Computed values

| Compound | Symmetry | System | Functional | Result |
|---|---|---|---|---|
| GaS | R-3m | holes | PBEsol on HSE06 bands | maximum phonon energy 46 meV |
| MoAl3 | C2/m | conduction electrons | HSE06 + spin-orbit coupling | thermopower at 600 K for a doping level of 1e+18 cm⁻³ -102 μV K⁻¹; thermopower at 600 K for a doping level of 1e+19 cm⁻³ -127 μV K⁻¹; thermopower at 600 K for a doping level of 1e+20 cm⁻³ -100 μV K⁻¹ |